DFT results

Calculations on an O atom (bonded to 1 Ga and 2 Zn; 2.53 Å from the defect) at an O vacancy (charge +2; the missing O was bonded to 1 In and 2 Ga; nearest metals Ga at 2.4 Å, Zn at 2.7 Å, Ga at 2.7 Å, In at 2.8 Å and Zn at 2.8 Å) in non-crystalline InGaZnO4 formed by cooling at 3 kelvin per picosecond with HSE06 on r2SCAN geometries (remark: such values missed their lab check; a learned potential made the glass) yield a ¹⁷O C_Q of 4.74 MHz.